DFT results

[ωB97M-V//ωB97X-D3(BJ)] gas-phase dissociative ionization e⁻ + ZnCp → Zn⁺ + Cp + 2 e⁻ (remark: not checked against measurements): thermochemical threshold energy at 0 K = 10.08 eV
[rev-vdW-DF2 with HSE06 band edges] tellurantimony (antimony tritelluride), F-for-Te substitution, at the 3a Wyckoff position, CN = 6 (Sb), d_avg = 3.16 Å, Δμ_i = 0 for all exchanged species, referenced to the pure elements (remark: an unsure finite-size correction; not checked against measurements): formation energy with Fermi level in mid gap = -1.82 eV, most stable charge with Fermi level in mid gap = 1 e
[HSE06 (relaxed in HSE06)] F on O's site in amorphous In-Ga-Zn oxide (In:Ga:Zn = 3:2:1), at an O site originally bonded to Ga at 1.91 Å, In at 2.17 Å, In at 2.21 Å, Zn at 2.24 Å (remark: a learned potential made the glass; not checked against measurements; one site in one model): reaction energy of filling the O vacancy (negative if favourable) (from ½F2, charge 0 when empty and +1 when filled, Fermi level at the conduction band minimum) = -4.84 eV, reaction energy of filling the O vacancy (negative if favourable) (from ½F2, charge +2 when empty and +1 when filled, Fermi level at the conduction band minimum) = -4.04 eV
[transition-state theory on r2SCAN+rVV10 (no better than guessing on published processes)] Ru(0001) (clean) vs. a-Al2O3 (7.2 OH nm⁻²), initial uptake of isopropoxodimethylaluminium after the inhibitor acetic acid (100 Pa; a layer with a one-molecule gap in each cell wherever it stays), p_precursor = 10 Pa (remark: this method missed its lab check on sticking probabilities; first steps on ideal surfaces, not a film's selectivity; one patch of a glass that a learned potential made; the limits are for a further step that takes 1 s or no time; the slab has a lower form; this approach missed its lab check on selectivity; uptake on Al2O3 may be too low; uptake on Ru(0001) may be too low): lower limit of log10 of the uptake rate on Ru(0001) over that on Al2O3 (150 °C) = 0.0, lower limit of log10 of the uptake rate on Ru(0001) over that on Al2O3 (350 °C) = 4.0, upper limit of log10 of the uptake rate on Ru(0001) over that on Al2O3 (150 °C) = 7.1, upper limit of log10 of the uptake rate on Ru(0001) over that on Al2O3 (350 °C) = 6.2